{"formula": "HfMgN₂", "sg": "R3̄m, rhombohedral", "case": "silicon-for-nitrogen substitution, substitution level 1/14", "xc": "DFT (r2SCAN)", "calculated widest DOS gap near the Fermi level E_F [eV]": 0.230, "calculated occupied-unoccupied gap [eV]": 0.000}
{"formula": "θ-NTa", "sg": "P6̄m2, hexagonal", "case": "palladium-for-tantalum substitution, substitution level 1/18", "xc": "PET-MAD-S 1.6 (machine-learned potential)", "energy of substitution [eV]": 3.14}
{"formula": "Ge₃Te₄", "sg": "C2/m, monoclinic", "xc": "GAM", "remark": "doubtful: it includes the strain energy of another functional's geometry", "ΔH_f [eV/atom]": 0.14}
{"formula": "AlAuHf", "sg": "P31m, trigonal", "case": "neutral hafnium vacancy, 27 atoms/cell", "xc": "DFT (PBEsol)", "density of states within about 0.4 eV of the Fermi energy [states/eV per atom]": 0.447}
{"formula": "Ge₂N₈Si₃Zr", "sg": "Cc, monoclinic", "case": "neutral antisite silicon on the germanium sublattice (site 2 of 2), 28 atoms/cell", "xc": "hybrid DFT (HSE06)", "average outward movement of the atoms coordinating the defect site [Å]": -0.086, "largest displacement of a host atom [Å]": 0.102}
{"formula": "Ag₃Ca₂Mg", "sg": "P3̄m1, trigonal", "xc": "DFT (r2SCAN)", "density of states within about 0.4 eV of the Fermi energy [states/eV per atom]": 0.485}
{"formula": "Ga₂In₃PSb₄", "sg": "R3m, rhombohedral", "xc": "hybrid DFT (HSE06)", "calculated VBM–CBM gap [eV]": 0.00}
{"formula": "AlIrMo₄Nb₂", "sg": "Pm, monoclinic", "case": "neutral niobium vacancy (site 1 of 2), pure-element reservoirs, 32-atom supercell", "xc": "mBEEF", "remark": "doubtful: it includes the strain energy of another functional's geometry", "defect formation energy [eV]": 3.40}
{"formula": "BaIrPtO6", "sg": "P312", "case": "neutral Pt interstitial, 27-atom cell", "xc": "OFR2", "net spin magnetization integrated over the cell [μ_B]": 5, "max. atomic spin moment m_s [μ_B]": 0.784}
{"formula": "La₂Ni₂O₅", "sg": "C2/c, monoclinic", "xc": "DFT (r2SCAN)", "max. atomic spin moment m_s [μ_B]": 1.591}
{"formula": "Au8Ag", "sg": "I4/mmm", "case": "(110) surface, 6.1 Å film", "xc": "MS0", "remark": "doubtful: it includes the strain energy of another functional's geometry", "surface energy [J/m2]": 1.09}
{"formula": "Bi₂LiO₆Ru", "sg": "P2₁/c, monoclinic", "case": "neutral oxygen vacancy (4-fold site), pure-element reservoirs, 40-atom supercell", "xc": "r2SCAN+D3(BJ)-ATM", "remark": "not the ground state", "defect formation energy [eV]": 3.20}